Simulation summary

Formula & System & Theory & Remark & Result \\
\hline
bare W(110) & H2 adsorbed on a full inhibitor layer of butanal (bound by butanal → C4H7O* + ½ H2; 4.0 per nm²), 1.48 nm² cell, gas at 10 Pa & transition-state theory on r2SCAN+rVV10 & this method missed its lab check on layers' densities and losses & log10 of the equilibrium fractional coverage by the intact molecule at 250 °C, ignoring reactions -8.2 \\
a-Si3N4 slab terminated by NH2 (4.3 nm⁻²) and NH (4.3 nm⁻²) & Mo(CO)6 adsorbed, 1.16 nm² cell, gas at 10 Pa & transition-state theory on optB88-vdW//r2SCAN+rVV10 & not checked against measurements; one patch of a glass that a learned potential made; the slab has a lower form & log10 of the equilibrium fractional coverage by the intact molecule at 250 °C, ignoring reactions -7.7 \\
Mo(110)-(2×1)-O (0.5 ML, threefold hollow sites) & tetrakis(dimethylamido)hafnium adsorbed, 1.12 nm² cell, gas at 10 Pa & transition-state theory on optB88-vdW//r2SCAN+rVV10 & not checked against measurements; the adsorbed molecule has a nearly broken bond & log10 of the equilibrium fractional coverage by the intact molecule at 250 °C, ignoring reactions 0.0 \\
amorphous Al2O3 surface with an OH density of 7.2 nm⁻² & H2O adsorbed on a full inhibitor layer of aniline (bound by aniline + OH* → C6H6N* + H2O; 4.5 per nm²), 1.11 nm² cell, gas at 10 Pa & transition-state theory on r2SCAN+rVV10 & this method missed its lab check on layers' densities and losses; one patch of a glass that a learned potential made; the slab has a lower form & log10 of the equilibrium fractional coverage by the intact molecule at 250 °C, ignoring reactions -3.5 \\
clean (0001) surface of ruthenium & RuO4 adsorbed on a full inhibitor layer of hexafluoroacetylacetone (enol) (bound by Hhfac → C5HO2F6* + ½ H2; 2.5 per nm²), less one molecule per cell,, 1.57 nm² cell, gas at 10 Pa & transition-state theory on optB88-vdW//r2SCAN+rVV10 & not checked against measurements; with estimated vibrations & log10 of the equilibrium fractional coverage by the intact molecule at 250 °C, ignoring reactions 0.0 \\
a-SiO2 (4.1 Si-CH3/nm²) & butanethiol adsorbed, 1.45 nm² cell, gas at 10 Pa & transition-state theory on optB88-vdW//r2SCAN+rVV10 & not checked against measurements; one patch of a glass that a learned potential made; the slab may have a lower form & log10 of the equilibrium fractional coverage by the intact molecule at 250 °C, ignoring reactions -5.8 \\
clean (111) surface of copper & RuO4 adsorbed on a full inhibitor layer of butylamine (bound by BuNH2 → C4H10N* + ½ H2; 6.1 per nm²), less one molecule per cell,, 1.48 nm² cell, gas at 10 Pa & transition-state theory on rev-vdW-DF2//r2SCAN+rVV10 & not checked against measurements; with estimated vibrations & log10 of the equilibrium fractional coverage by the intact molecule at 250 °C, ignoring reactions 0.0 \\
clean C54-TiSi2(001) & MoO2Cl2 adsorbed on a full inhibitor layer of 3-hexyne (bound by hexyne → C6H9* + H*; 2.6 per nm²), less one molecule per cell,, 1.57 nm² cell, gas at 10 Pa & transition-state theory on optB88-vdW//r2SCAN+rVV10 & not checked against measurements; its electronic state is in doubt; the slab has a lower form; with estimated vibrations & log10 of the equilibrium fractional coverage by the intact molecule at 400 °C, ignoring reactions 0.0 \\
bare a-HfO2 & MoOCl4 adsorbed, 1.19 nm² cell, gas at 10 Pa & transition-state theory on HSE06-D3(BJ)//r2SCAN+rVV10 & not checked against measurements; one patch of a glass that a learned potential made; the adsorbed molecule has a nearly broken bond & log10 of the equilibrium fractional coverage by the intact molecule at 250 °C, ignoring reactions 0.0 \\
monoclinic ZrO2(-111), hydroxylated (4.5 bridging OH per nm²) & MoO2Cl2 adsorbed on a full inhibitor layer of butanal (bound by butanal + H* → C4H9O*; 3.0 per nm²), less one molecule per cell,, 1.33 nm² cell, gas at 10 Pa & transition-state theory on r2SCAN+rVV10 & not checked against measurements; with estimated vibrations & log10 of the equilibrium fractional coverage by the intact molecule at 400 °C, ignoring reactions 0.0 \\
clean TiN(100) surface & tricarbonyl(cycloheptatriene)molybdenum adsorbed, 1.16 nm² cell, gas at 10 Pa & transition-state theory on r2SCAN+rVV10 & not checked against measurements; the adsorbed molecule has a nearly broken bond & log10 of the equilibrium fractional coverage by the intact molecule at 250 °C, ignoring reactions 0.0 \\
amorphous InGaZnO4 with 6.9 OH per nm² & MoO2Cl2 adsorbed on a full inhibitor layer of aniline (bound by aniline + OH* → C6H6N* + H2O; 4.3 per nm²), less one molecule per cell,, 1.16 nm² cell, gas at 10 Pa & transition-state theory on rev-vdW-DF2//r2SCAN+rVV10 & not checked against measurements; one patch of a glass that a learned potential made; the slab has a lower form; with estimated vibrations & log10 of the equilibrium fractional coverage by the intact molecule at 400 °C, ignoring reactions -7.7 \\
clean (111) surface of platinum & tricarbonyl(trimethylenemethane)ruthenium adsorbed on a full inhibitor layer of trimethoxy(propyl)silane (bound by Si(nPr)(OMe)3 → SiC6H15O3* + ½ H2; 1.8 per nm²), 1.67 nm² cell, gas at 10 Pa & transition-state theory on rev-vdW-DF2//r2SCAN+rVV10 & not checked against measurements; with estimated vibrations & log10 of the equilibrium fractional coverage by the intact molecule at 250 °C, ignoring reactions -10.1 \\